{"formula": "tetragonal Cd5TeS4", "sg": "I-4m2", "xc": "strained cells' stresses (r2SCAN)", "longitudinal modulus used as AMSET input [GPa]": 77}
{"formula": "Bi2CdO2Se2", "sg": "P42/nmc", "xc": "strained cells' stresses (r2SCAN+rVV10)", "longitudinal modulus used as AMSET input [GPa]": 117}